Calculated properties

Task: estimate the r²SCAN+U result for LiHf2VF11 (lithium hafnium vanadium fluoride) (space group C2/m).
Answer: total magnetic moment per atom 0.00 Bohr magnetons per atom

Q: What does r²SCAN+rVV10 give for PaBrCl3 (space group C2/m)?
A: The total magnetic moment per atom is 0.00 Bohr magnetons per atom.

Q: What does r²SCAN give for NaTlOsF6 (space group P312)?
A: The total magnetic moment per atom is 0.22 Bohr magnetons per atom.

Task: estimate the r²SCAN result for Na3Sc2NpS6 (space group C2/m).
Answer: total magnetic moment per atom 0.00 Bohr magnetons per atom

Q: What does r²SCAN give for CePuAl4 intermetallic (space group F-43m)?
A: The total magnetic moment per atom is 1.16 Bohr magnetons per atom.

Q: What does r²SCAN+U give for LaBi3Mn8O20 (space group Pm)?
A: The total magnetic moment per atom is 0.00 Bohr magnetons per atom.

Q: What does r²SCAN+U give for Bi2Cu3O8 (bismuth copper oxide) (space group P2_1/c)?
A: The total magnetic moment per atom is 0.00 Bohr magnetons per atom.

Task: estimate the r²SCAN result for Ba3Sr2In2 intermetallic (space group R-3m).
Answer: total magnetic moment per atom 0.03 Bohr magnetons per atom

Task: estimate the r²SCAN result for Zr3CoNi intermetallic (space group C2/m).
Answer: total magnetic moment per atom 0.00 Bohr magnetons per atom

Q: What does r²SCAN give for Rh2VGa intermetallic (space group Pmmn)?
A: The total magnetic moment per atom is 0.00 Bohr magnetons per atom.

Task: estimate the r²SCAN result for Au4Sn5Bi (space group Immm).
Answer: total magnetic moment per atom 0.00 Bohr magnetons per atom

Q: What does r²SCAN+U give for Ag4Ni3Sb2O10 (space group C2/m)?
A: The total magnetic moment per atom is 0.00 Bohr magnetons per atom.